KTaO3 (110)/Pb3O4 (100) by r²SCAN+rVV10 with HSE06 band edges => valence band step from Pb3O4 to KTaO3 -0.853 eV, conduction band step from Pb3O4 to KTaO3 0.834 eV
Immm RbO(011) on P42/mnm MgTa2O6(101) by r²SCAN+rVV10 with HSE06 band edges => valence band step from MgTa2O6 to RbO 3.17 eV, conduction band step from MgTa2O6 to RbO 2.22 eV